DFT results

LAK + Boltzmann transport with a constant mean free path predicts that HfCuGe2 in No. 129 (geometry optimized at the r²SCAN level) (remark: the same calculation in r2SCAN missed its lab check) has an apparent carrier density from the size of the mean Hall coefficient at 295 K of 1.36 ×10²² cm⁻³ and a Hall mobility at 295 K per nm of mean free path of 3.33 cm²/(V s).

r2SCAN ΔSCF predicts that an In atom (neighbours O at 2.08, 2.13, 2.13 and 2.27 Å; H at 1.84 Å; nearest metal In at 3.31 Å; 1.84 Å from the defect) at an O vacancy holding one H (charge +1; as H on metal; the missing O was bonded to 4 In; nearest metals In at 2.1 Å, In at 2.2 Å, In at 2.3 Å, In at 2.6 Å and In at 3.5 Å) in a-In–Ga–Zn–O with cation ratio In:Ga:Zn = 10:1:1 (remark: not checked against measurements; a learned potential made the glass; without the cell's charged background, about 0.2 eV higher per unit of positive charge) has a core-level In 3d binding-energy shift (relative to its element's mean in the defect-free film) of 0.31 eV.

B3LYP-D4/C-PCM predicts that the fourth intermediate in the aqueous cleavage of the Si-N bond of SiF3-NHSiH3 (a cluster model of silicon nitride) by NH2OH (by its O) (3 further explicit waters, etchant at 1 mol/L, associative path; at this point: adduct) has a Si-N distance (bond to the leaving group) of 1.961 Å.

LAK + a wind-force scattering model gives the vacancy-mediated Ni self-diffusion jump in nickel monosilicide (NiSi) in No. 62 (hop length 2.64 Å, hop vector (-0.5, 0, 0.12) in units of the lattice vectors a, b, c) (remark: the same calculation in r2SCAN missed its lab check; its sign is often wrong in transition metals) an electron-wind coefficient K, the wind's effective charge times the resistivity (negative if pushed along the electron flow) (current along the jump) of -188 μΩ cm.

HSE06 on r2SCAN geometries gives an O atom (bonded to 1 Ga and 3 Zn; 3.64 Å from the defect) at an O vacancy (charge 0; the missing O was bonded to 1 In, 1 Ga and 1 Zn; nearest metals Zn at 1.5 Å, Ga at 1.7 Å, In at 2.1 Å, Ga at 2.9 Å and Zn at 3.5 Å) in a-In–Ga–Zn–O with cation ratio In:Ga:Zn = 2:1:1 (remark: such values missed their lab check; a learned potential made the glass) a quadrupole coupling C_Q of ¹⁷O of 3.90 MHz.

PBEsol ΔSCF on r2SCAN+rVV10 geometries gives a surface Mg atom (bonded to 5 O, and to O of the adsorbate; 0.1 Å above the adsorbate-free surface's top heavy atom; one of 2 alike) beside reacted acetic acid (split into C2H3O2 (on Mg) and H (on O)) on bare MgO(100) (coverage 0.71 per nm²) (remark: other products may be lower) a core-level Mg 2p3/2 binding-energy shift (relative to the substrate's own line) of 0.64 eV.

PBE0-D3(BJ)//ωB97X-D3(BJ) gives the gas-phase dissociative electron attachment e⁻ + iPrNH2 → CH3CH(CH2)NH2⁻ + H (parent molecule: isopropylamine) (remark: not checked against measurements) a thermochemical threshold energy at 0 K of 4.03 eV.

HISS predicts that N_O in amorphous In-Ga-Zn-O (In:Ga:Zn = 1:4:1) (O site with bonds to Ga (1.82, 1.83 Å) and Zn (2.02 Å) before defect formation, εF at the CBM, μ = ½E(N2) and ½E(O2)) (remark: a learned potential made the glass; not checked against measurements, and a related check on crystals missed; one site in one model) has a formation energy (charge -1) of 3.57 eV.

HSE06 on r2SCAN geometries predicts that an O atom (bonded to 3 Ga; 3.54 Å from the defect) at interstitial H (charge -1; as H on metal; nearest metals Ga at 1.6 Å, Zn at 1.8 Å, Ga at 3.0 Å, Ga at 3.3 Å and Zn at 3.4 Å) in amorphous In-Ga-Zn oxide (In:Ga:Zn = 1:3:2) (remark: such values missed their lab check; a learned potential made the glass; usually not the lowest form at this charge) has a quadrupole coupling C_Q of ¹⁷O of 5.34 MHz.

optB88-vdW//r2SCAN+rVV10 gives bis(ethylcyclopentadienyl)ruthenium adsorbed on a full inhibitor layer of 2,2,6,6-tetramethyl-3,5-heptanedione (enol) (bound by Hthd → C11H19O2* + ½ H2; 1.9 per nm²) on clean ruthenium (0001) surface (surface cell area 1.57 nm²) (remark: not checked against measurements) a molecular adsorption energy (negative if bound) of -0.81 eV.

LDA gives wurtzite AlN with Ca on 8.33% of the cation sites and Zr on 8.33% of the cation sites ((0001) film at -3% biaxial strain, one quasi-random Al40Ca4Zr4N48 cell) (remark: the same calculation in r2SCAN+rVV10 missed its lab check) an optical permittivity perpendicular to c of 5.04 and an optical permittivity along c of 5.31.

r2SCAN-D4//ωB97X-D3(BJ) predicts that gaseous P(vinyl)3 (name: trivinylphosphine) (remark: not checked against measurements) has a vertical ionization energy of 7.98 eV and an adiabatic ionization energy of 7.28 eV.

r2SCAN-D4//ωB97X-D3(BJ) gives the gas-phase dissociative ionization e⁻ + Si(iBu)F3 → Si(iBu)F2⁺ + F + 2 e⁻ (remark: not checked against measurements) a thermochemical threshold energy at 0 K of 13.98 eV.

B2GP-PLYP-D3(BJ)//ωB97X-D3(BJ) predicts that the gas-phase dissociative ionization e⁻ + Mg(NEt2)(OH) → Mg(NEt2)⁺ (rearranged) + OH + 2 e⁻ (remark: not checked against measurements) has a thermochemical threshold energy at 0 K of 11.28 eV.

r2SCAN+rVV10 gives the reaction O-H* + Ru(EtCp)2 → O-Ru(EtCp)* + EtCpH (Ru(EtCp)2 = bis(ethylcyclopentadienyl)ruthenium) at a full inhibitor layer of butylphosphonic acid (bound by BuPO3H2 + OH* → PC4H10O3* + H2O; 3.3 per nm²), less one molecule per cell, on amorphous HfO2 with 6.7 OH/nm² (surface cell area 1.19 nm²) (remark: not checked against measurements; one patch of a glass that a learned potential made) a reaction energy (from the separated reactants to the adsorbed products) of 0.59 eV and a reaction energy (from the separated reactants to the separated products) of 1.23 eV.

r2SCAN predicts that a vacancy of S in zinc-blende ZnS in F-43m (in its lowest form at each charge) (remark: not checked against measurements) has a relaxation volume (charge 0) of -19.6 Å³, a slope of the formation energy with tensile biaxial strain in the (001) plane (charge 0) of 77 meV/%, a slope of the formation energy with tensile strain under uniaxial stress along [110] (charge 0, minimum over orientations) of 18 meV/% and a slope of the formation energy with tensile strain under uniaxial stress along [110] (charge 0, maximum over orientations) of 61 meV/%.